{"compound": "gaseous SiH(NEt2)", "system": "name: (diethylamido)hydridosilicon", "method": "G0W0@ωB97X-D3(BJ)//ωB97X-D3(BJ)", "electron binding energy of occupied level 13, numbered downward from the highest with degenerate levels taken together [eV]": 19.6}
{"compound": "gaseous LaCp2(SiH3)", "system": "name: bis(cyclopentadienyl)(silyl)lanthanum", "method": "G0W0@ωB97X-D3(BJ)//ωB97X-D3(BJ)", "remark": "not checked against measurements", "electron binding energy of occupied level 13, numbered downward from the highest with degenerate levels taken together [eV]": 24.1, "electron binding energy of occupied level 14, numbered downward from the highest with degenerate levels taken together [eV]": 25.0, "electron binding energy of occupied level 15, numbered downward from the highest with degenerate levels taken together [eV]": 27.0, "electron binding energy of occupied level 16, numbered downward from the highest with degenerate levels taken together [eV]": 27.4}
{"compound": "gaseous GeClBr2", "system": "name: dibromochlorogermyl radical", "method": "G0W0@ωB97X-D3(BJ)//ωB97X-D3(BJ)", "remark": "not checked against measurements", "electron binding energy of occupied level 13, numbered downward from the highest with degenerate levels taken together [eV]": 14.0, "electron binding energy of occupied level 14, numbered downward from the highest with degenerate levels taken together [eV]": 17.3, "electron binding energy of occupied level 15, numbered downward from the highest with degenerate levels taken together [eV]": 17.8, "electron binding energy of occupied level 16, numbered downward from the highest with degenerate levels taken together [eV]": 24.4, "electron binding energy of occupied level 17, numbered downward from the highest with degenerate levels taken together [eV]": 24.8, "electron binding energy of occupied level 18, numbered downward from the highest with degenerate levels taken together [eV]": 25.7}
{"compound": "gaseous GeOF", "system": "name: fluorooxogermanium", "method": "G0W0@ωB97X-D3(BJ)//ωB97X-D3(BJ)", "remark": "not checked against measurements", "electron binding energy of occupied level 13, numbered downward from the highest with degenerate levels taken together [eV]": 36.6}
{"compound": "gaseous Nb(NtBu)H3", "system": "name: (tert-butylimido)trihydridoniobium", "method": "G0W0@ωB97X-D3(BJ)//ωB97X-D3(BJ)", "remark": "not checked against measurements", "electron binding energy of occupied level 13, numbered downward from the highest with degenerate levels taken together [eV]": 26.9}
{"compound": "gaseous AlCl(SMe)", "system": "name: chloro(methanethiolato)aluminium", "method": "G0W0@ωB97X-D3(BJ)//ωB97X-D3(BJ)", "remark": "not checked against measurements", "electron binding energy of occupied level 13, numbered downward from the highest with degenerate levels taken together [eV]": 24.2, "electron binding energy of occupied level 14, numbered downward from the highest with degenerate levels taken together [eV]": 24.9}
{"compound": "gaseous Hf(MeCp)2Me", "system": "name: methylbis(methylcyclopentadienyl)hafnium", "method": "G0W0@ωB97X-D3(BJ)//ωB97X-D3(BJ)", "remark": "not checked against measurements", "electron binding energy of occupied level 13, numbered downward from the highest with degenerate levels taken together [eV]": 16.6, "electron binding energy of occupied level 14, numbered downward from the highest with degenerate levels taken together [eV]": 17.6, "electron binding energy of occupied level 15, numbered downward from the highest with degenerate levels taken together [eV]": 18.0, "electron binding energy of occupied level 16, numbered downward from the highest with degenerate levels taken together [eV]": 20.5, "electron binding energy of occupied level 17, numbered downward from the highest with degenerate levels taken together [eV]": 21.3, "electron binding energy of occupied level 18, numbered downward from the highest with degenerate levels taken together [eV]": 22.3}
{"compound": "gaseous IrF3Cl", "system": "name: chlorotrifluoroiridium", "method": "G0W0@ωB97X-D3(BJ)//ωB97X-D3(BJ)", "remark": "not checked against measurements", "electron binding energy of occupied level 13, numbered downward from the highest with degenerate levels taken together [eV]": 15.1, "electron binding energy of occupied level 14, numbered downward from the highest with degenerate levels taken together [eV]": 15.4, "electron binding energy of occupied level 15, numbered downward from the highest with degenerate levels taken together [eV]": 16.0, "electron binding energy of occupied level 16, numbered downward from the highest with degenerate levels taken together [eV]": 16.1, "electron binding energy of occupied level 17, numbered downward from the highest with degenerate levels taken together [eV]": 16.8, "electron binding energy of occupied level 18, numbered downward from the highest with degenerate levels taken together [eV]": 17.3}